DFT results

## orthorhombic Bi₂RhSr [#63]
r2SCAN+rVV10 results
DOS(E_F) (with SOC): 0.40 per eV per atom

## triclinic Ti₃Bi₆TeO₁₈ [#1]
r²SCAN results
computed direct band gap with SOC: 2.87 eV

## rhombohedral Al₆AuLa₂Si₄ [#166]
r²SCAN results
stiffness coefficient c11: 156 GPa
stiffness coefficient c12: 48.6 GPa
stiffness coefficient c13: 52.0 GPa
stiffness coefficient c33: 153 GPa
stiffness coefficient c44: 49.2 GPa
stiffness coefficient c14: 14.4 GPa

## tetragonal AuIrHf [#107], Mössbauer signal from 193Ir nuclei
r²SCAN results
δ(Ir) relative to metallic Ir: 0.33 mm/s

## monoclinic neodymium metaborate (NdB₃O₆) [#15]
r2SCAN shifted to the HSE06 gap results
remark: 4f levels left out
energy at which direct absorption first reaches 1 per micrometre: 7.63 eV
computed blueshift of the absorption onset from the bandgap: 0.25 eV
energy at which direct absorption first reaches 10 per micrometre: 8.33 eV
α_dir(589 nm): 0.00 per μm
ideal solar cell efficiency η (thickness L = 0.5 μm, direct absorption): 0.0 %

## cubic Zn₆Sr₄F₁₉ [#197]
r²SCAN results
unscreened free-electron (Drude) plasma energy: 2.03 eV
energy of the lowest-lying plasmon: 1.34 eV
interband threshold energy E_ib: 9.30 eV
energy width of the transparent range above the plasmon: 7.96 eV
fraction of incident sunlight absorbed by an opaque specimen: 79 %
visible transmittance T_vis at a film thickness of 10 nm: 99 %

## ZrCoSn [F-43m]
r²SCAN results
real part of the relative permittivity at 633 nm: 13
imaginary part of the dielectric function at 633 nm: 17

## rhombohedral copper(II) phosphate (Cu₃(PO₄)₂) [#146]
HSE results
computed bandgap energy: 3.45 eV